tetragonal Ag₃AuGa₄Te₈ [#81]
functional: r2SCAN+rVV10
mean atomic volume: 30.0 A^3/atom